Calculated properties

crystal	space group	functional	remark	top optical phonon [cm⁻¹]
In<sub>6</sub>AlAs<sub>6</sub>Sb	R3m, rhombohedral	PBEsol	without LO-TO splitting	344